Computed values

r2SCAN predicts that YbHOSe (No. 11) has an average of the 3 shortest interatomic distances from the Yb site of 2.288 Å.